First-principles data

Formula & Symmetry & Case & Functional & d_min(Rh–As), q = +1 [angstrom] & Δr(Rh) from the lattice site, q = +1 [angstrom] & d_min(Rh–As), q = 0 [angstrom] & Δr(Rh) from the lattice site, q = 0 [angstrom] & d_min(Rh–As), q = -1 [angstrom] & Δr(Rh) from the lattice site, q = -1 [angstrom] \\
\hline
cubic BAs & F-43m & Rh on B's site & DD-RSH-CAM & 2.29 & 0.06 & 2.23 & 0.33 & 2.25 & 0.29 \\